Calculated properties

| compound | space group | method | result |
|---|---|---|---|
| MgTiNb | #129 | r2SCAN | absorption cross section per unit volume of a small sphere in water from 400 to 700 nm 14 μm²/μm³; absorption cross section per unit volume of a small sphere in water from 700 to 1350 nm 3.6 μm²/μm³ |
| LaMg5Ag2 | Immm | r2SCAN | formation energy from the elements -0.17 eV/atom |